| Crystal | Case | Functional | Remark | Energy relative to AbBcA BcCaB stacking [meV per unit cell] | Interlayer spacing between the facing atomic planes [Å] | Electrostatic potential step (vacuum above minus below) [mV] |
|---|---|---|---|---|---|---|
| bilayer of α-In2Se3-type Al2Se3 (fourfold side down) in AbBcA AbBcA stacking | stacking notation starts at the bottom, capitals mark anions | DFT-LDA | not checked against measurements; rough, as the gap is nearly or fully closed | 58.55 | 3.853 | -3244.8 |